First-principles data

Formula & Case & Theory & Remark & out-of-plane IR intensity per cell [km/mol] \\
\hline
α-cristobalite SiO2(101) with 4.9 single silanols per nm² & band of the Si-O stretch of OH bonded to Si (mixed with the motion of the slab's own bonds; the lower in wavenumber of 2 such; one mode per cell) at the reacting site before the step O-HfCl3* + H2O → O-HfCl2(OH)* + HCl (earlier: HfCl4 binds at O-H and loses Cl as HCl), 1.6 nm² cell & PBEsol & not checked against measurements & 27 \\